Simulation summary

With r²SCAN+rVV10, we obtain for C₁₆H₂₈O₂S₂Si₄ (P-1, no. 2) an O 2p electron count per atom (filled states) of 5.1, a centroid of the occupied O 2p PDOS (E_VBM = 0) of -3.77 eV, a S 3p electron count per atom (filled states) of 3.7 and a centroid of the occupied S 3p PDOS (E_VBM = 0) of -2.73 eV.